Computed values

Calculations on an O vacancy near the interface of amorphous Al2O3 on the (001) surface of bixbyite In2O3 (at a depth of 4.7 Å from interface 1 in bixbyite In2O3) with HISS (remark: one site in one model; the same calculation in HSE06 missed its lab check) yield an ε(+2/+1) above E_V of bixbyite In2O3 of 3.31 eV and an ε(+1/0) above E_V of bixbyite In2O3 of 3.39 eV.